First-principles data

* LaCu3Zn2 (space group Cmmm): r2SCAN meta-GGA number of 5d electrons per lanthanum atom in filled states 2.8, centroid of the occupied La 5d PDOS (EF = 0) -2.21 eV, number of 4f electrons per lanthanum atom in filled states 0.2, centroid of the occupied La 4f PDOS (EF = 0) -2.14 eV, number of 3d electrons per copper atom in filled states 9.8, centroid of the occupied Cu 3d PDOS (EF = 0) -3.10 eV